Simulation summary

Q: What does DFT-r2SCAN give for tetragonal MgMn₂SbN in P4/mmm?
A: The heat of formation is -0.5 eV/atom.

Q: What does DFT-r2SCAN give for tetragonal TaVPt₆ (113) in P4/mmm?
A: The surface energy per unit area is 2.1 J m⁻².

Task: estimate the r2SCAN+U result for MgFeHfVO6 in R3.
Answer: magnetic moment 0.3 μB/atom

Task: estimate the DFT-r2SCAN result for hexagonal Ba₂Ge₂Bi in P6₃/mmc.
Answer: atomic volume 34 Å³ per atom

Task: estimate the r2SCANh result for tetragonal SrAg₂O₂ in I4₁/amd.
Answer: theoretical direct band gap 2.53 eV, mass density 6.70 g/cm3 and energy above the convex hull of competing phases 31 meV/atom

Task: estimate the r2SCAN+DMFT at 600 K with J = 0.95 eV and a fixed double counting result for rhombohedral Fe₅Pt₂ in R-3m (j: 0.95, double counting: fixed, bands: r2scan, kelvin: 600).
Answer: magnetic-ion contribution to the states at the poorer edge of the DMFT gap (0 if there is no gap or a wide band sets it) 0.00 %

Q: What does DFT-r2SCAN give for Sm2O3 in C2/m (remark: 4f moments left out)?
A: The magnetic moment is 0.0 μB/atom.

Task: estimate the DFT-r2SCAN result for tetragonal NbWB₂ in I4₁md.
Answer: shear modulus μ 217 GPa and E-modulus 529 GPa